Computed values

Calculations on ordered InAs0.75P0.25 in Cm with PET-OMat-S (machine-learned potential) yield a V/N of 28.9 A^3/atom.
Calculations on ordered MgHf0.5Zr0.5O3 in R3 with DFT (PBEsol) (remark: doubtful) yield a harmonic average of the effective mass of holes over crystal directions of 3.049 m_0.